LiNiF$_{4}$ [Cmm2, no. 35]; r2SCAN+U; volume 10 Å³ per atom
Ba$_{3}$Gd$_{2}$Co$_{2}$O$_{10}$ [P321, no. 150]; DFT (r2SCAN); volume 19 Å³ per atom
CoAlO3 [C2/m]; r2SCAN+U; density 4.77 g/cm³; energy above competing phases 87 meV/atom
CsMn2F6 [Pmmm]; r2SCAN+U; volume 16 Å³ per atom
Gd2MoRu3 [P63/mmc]; DFT (r2SCAN); volume 18 Å³ per atom
ThRh$_{2}$B$_{2}$C [I4/mmm, no. 139]; DFT (r2SCAN); density 10.26 g/cm³; energy above competing phases -45 meV/atom; cohesive energy 6.88 eV/atom; states at Fermi level 0.18 per eV per atom
Ra$_{2}$BaUO$_{6}$ [P1, no. 1]; DFT (r2SCAN); shear modulus 20 GPa; Young's modulus 56 GPa
CePO$_{4}$ [P2$_{1}$/m, no. 11]; r2SCAN+U; energy of formation -3.3 eV per atom [measured: CePO4 (monazite, P21/c): formation enthalpy -1978 kJ/mol (298 K)]
BaCu$_{2}$SnSe$_{4}$ [Ama2, no. 40]; hybrid DFT (HSE06); calculated least direct gap 1.57 eV [measured: band gap 1.72 eV (orthorhombic)]
Mg2MnH7 [Pmn21]; DFT (r2SCAN); volume 7 Å³ per atom
LiCaF$_{3}$ [Cmcm, no. 63]; r2SCAN+rVV10; density 3.24 g/cm³; energy above competing phases 65 meV/atom; cohesive energy 5.09 eV/atom
CdTeO$_{3}$ [R$\bar{3}$, no. 148]; hybrid DFT (HSE06); calculated least direct gap 4.26 eV